compound & symmetry & case & theory & remark & result \\
\hline
pristine (111) facet of Ag & - & ordered monolayer of the phosphonic acid C18H39O3P (R-PO(OH)2 → RPO3* + H2, R = octadecyl), molecules packed at 4.63 per nm², 1 to a cell & rev-vdW-DF2 & this kind of calculation missed its lab check; such changes were mostly too negative & ΔWF upon coating 0.43 eV \\
the transition state of the gas-phase abstraction SiH(CH3)3 + CH3 → Si(CH3)3 + CH4 & - & doublet path & ωB97X-D3(BJ) & - & imaginary frequency ν‡ (absolute value) 1165 cm^-1; Hirshfeld fragment charge (first reactant) 0.04 e; fragment spin population of reactant 1 0.38 \\
gas-phase dissociative ionization e⁻ + AlCl2(OtBu) → AlCl2 + OtBu⁺ (rearranged) + 2 e⁻ & - & - & CCSD(T)//ωB97X-D3(BJ) & not checked against measurements & E$_{th}$ (thermochemical, 0 K) 10.98 eV \\
Si(100)-(2×1), with one Br on each dimer atom & - & C atom (in CH3; bonded to 3 H, and to Si of the surface) of reacted GaMe3 (split into C2H6BrGa (with Br from the slab, with no bond to the surface) and CH3 (on Si)), coverage 0.85 per nm² & r²SCAN ΔSCF on r²SCAN+rVV10 geometries & its lab check passed, but had no case like this; other products may be lower & C 1s core-level binding energy (CLBE, from the surface's pre-adsorption vacuum level, aligned to one measured peak) 288.97 eV \\
As$_2$Se$_3$ & C2/m & Pb$_\text{As}$, 4i Wyckoff site, 3 Se neighbours, mean distance 2.47 Å, chemical potentials set to the elemental phases & HSE06 hybrid DFT & not checked against measurements & energy of defect formation with the Fermi level at the gap centre -0.77 eV; energetically most favorable charge state, Fermi level halfway between VBM and CBM -1 e; formation energy at the VBM for charge state -1 -0.25 eV \\
β-Si$_3$N$_4$(0001) (6.0 NH$_2$/nm², 6.0 NH/nm²) after uptake of 1.3 HF/nm² & - & reaction HF(g) → HF(surface, split or whole), cell area 1.50 nm² & rev-vdW-DF2//r²SCAN+rVV10 & not checked against measurements & mean reaction energy between zero coverage and this coverage -1.26 eV \\
a single N adatom on Os(0001) & - & - & DFT (PBEsol) & not checked against measurements & E$_{ads}$ (vs. isolated atom, negative = bound) -6.725 eV \\
ZnEt2 adsorbed on bare tetragonal SrTiO3(001), TiO2-ended & - & coverage 0.83 per nm², reacted: split into ZnC2H5 (on O) and C2H5 (on Ti), 1 Zn-C bond opened & HSE06-D3//r²SCAN+rVV10 & not checked against measurements; the real surface's reconstruction is left out; other products may be lower & E$_{ads}$ for reactive adsorption from the gas phase (negative if exothermic) -1.95 eV \\
interstitial H near the HfO$_2$/In-terminated InAs(001) interface & - & 2.1 Å into the InAs from interface 1, the upper cation-terminated (001) face of InAs against HfO2, bonded to 1 As at charge +1, bonded to 1 In at charge -1 & HSE06 hybrid DFT & one site in one model; one charge is only metastable; this method missed its lab check; includes rebonding & ΔQ (0/-1) 14.4 amu^½ Å \\
F-43m AlSb host with oxygen incorporated at 3.12% of the antimony lattice positions (5.4×10²⁰ cm⁻³) & - & q = 0 dopants in a periodic supercell, undoped-host r2SCAN+rVV10 lattice parameters, 3m site symmetry, scalar-relativistic & r2SCAN meta-GGA & not checked against measurements & conduction valley offset ΔE$_L$ from the band edge (undoped host) 0.229 eV; change in L-valley energy upon doping, measured from the conduction band edge 0.058 eV; position of the Γ conduction-band minimum relative to E$_c$ before doping 0.626 eV \\
Cl–H bond scission in adsorbed HCl on Ru(0001) with a Cl precoverage of 6.9 × 10^14 cm⁻² & - & A = 1.02 nm² & harmonic transition-state theory on r²SCAN+rVV10//rev-vdW-DF2 & the same calculation in rev-vdW-DF2 missed its lab check on clean surfaces' barriers; the saddle is mainly another motion than the bond's breaking & 300 °C reverse rate constant per site at unit coverages, log10(k/s⁻¹) 4.9 \\
hydroxyl-terminated β-Ga$_2$O$_3$(010), 5.8 terminal OH and 5.8 bridging OH per nm² & - & reaction O-H* + Ga(NMe2)3 → O-Ga(NMe2)2* + HNMe2 (first ligand exchange), surface supercell of 1.37 nm² & r²SCAN+rVV10 & this method missed its lab check on barriers; a higher saddle may lie on the way; the saddle covers only a later part of the step & energy barrier measured from the start of the path 0.31 eV; transition-state energy relative to the separated reactants -1.70 eV; overall barrier height, largest energy difference between any state and a later, higher one, counting desorption 0.31 eV \\